First-principles data

MACE-MPA-0 (machine-learned potential) run on Li2BaAs2 (space group I4/mmm), neutral Li on the As site, 45-atom cell, chemical potentials of the pure elements finished: formation enthalpy = 1.6 eV